Calculated properties

With r²SCAN, we obtain for Nb₆CN₅ [No. 162] a density of states within about 0.4 eV of the Fermi level of 0.284 states/eV per atom.